First-principles data

Cl segregated at the Σ7 (321)[$\bar{1}$11] symmetric tilt grain boundary in fcc Ir, one solute atom per 0.83 nm² / RPBE (remark: the same calculation in r2SCAN missed its lab check) / solute segregation energy to the lowest-energy site from a substitutional site in bulk Ir (negative if bound): -2.05 eV